Calculated properties

CdSn2Br6 in R-3m by r2SCAN+rVV10 → calculated electronic band gap 2.31 eV
CsKLiH<sub>3</sub> in P2<sub>1</sub>/m, #11 by r2SCAN meta-GGA → K NQCC (absolute value) 1.73 MHz, highest K NQR frequency 0.955 MHz, lithium electric field gradient (V<sub>zz</sub>) -0.22 ×10²¹ V/m², η<sub>Q</sub>(Li) 0.76, Li NQCC (absolute value) 0.216 MHz, highest Li NQR frequency 0.118 MHz
Mg<sub>3</sub>ZrNi<sub>8</sub> in R3m, #160 by r2SCAN meta-GGA (remark: metallic, and in good metals electrons carry most of the heat) → ratio of bulk to shear moduli (K/G) 2.08, longitudinal wave velocity 6.05 km s⁻¹, shear wave velocity 3.28 km s⁻¹, mean sound speed 3.66 km s⁻¹, Debye temp. 463 K, minimal lattice thermal conductivity (k<sub>min</sub>) 1.3 W/m·K
C<sub>3</sub>H<sub>14</sub>F<sub>2</sub>N<sub>2</sub>O<sub>13</sub>S<sub>2</sub>U<sub>2</sub> in P2<sub>1</sub>, #4 by r2SCAN+rVV10 → density-of-states mass of conduction electrons 27 m_0, effective density of states in the conduction band at 300 K 3.5e+21 per cm³, energy separation to the next conduction band 0.00 eV, effective hole mass 24 m_0, in-plane m<sub>h</sub>* 16 m_0, hole DOS mass m<sub>dh</sub> 9.6 m_0